According to TM, Be₄OTe₃ (space group Amm2) (remark: doubtful: the cell and its end members may not have kept one structure) has an energy relative to the composition-weighted average of BeO and BeTe in their P42/mnm forms of 384.3 meV per atom.